DFT results

[HSE] MgZn2-type Os₂Pr (remark: 4f levels left out): calculated energy gap = 0.0 eV
[r²SCAN+U] paramontroseite O₂V: calculated energy gap = 0.9 eV; vs experimental value: O2V (P21/c): band gap 0.7 eV (300 K)
[HSE] Y2Hf3N6 (C2/m): calculated energy gap = 1.5 eV
[HSE] Be6BPO4N4 (Pnma): calculated energy gap = 6.8 eV